First-principles data

We ran PBEsol on HSE06 geometries on a Li–Mn defect pair (Li_Ga–Mn_Ga) in gallium nitride (charge +1, spin 1/2, about Cs symmetry, nucleus: Mn with 4 N at 1.72 to 1.83 Å, part of the defect and with the most spin) (remark: transition-metal guests' couplings missed their lab check; the ground state is unsure; may not be the lowest state of this charge; may be spin-contaminated; the orbital term is left out, and may be large) and found that its ⁵⁵Mn isotropic hyperfine coupling constant is -167 MHz and its ⁵⁵Mn anisotropic hyperfine coupling b (A∥ = a + 2b) is -37.7 MHz.